Within DFT-PBEsol, the band of the Si-O stretch of OH bonded to Hf and Si (mixed with the bend of OH bonded to Si; motion of the slab's own bonds; one mode per cell) at the reacting site after the step O-HfCl3* + Me2NNH2 → O-HfCl2(NHNMe2)* + HCl (earlier: HfCl4 binds at O-H and loses Cl as HCl) on α-cristobalite SiO2(101) with a single-silanol density of 4.9 nm⁻² (1.6 nm² cell) (remark: such values missed their lab check in r2SCAN+rVV10; the product may have lower forms) is found to have a harmonic normal-mode frequency of 823 1/cm.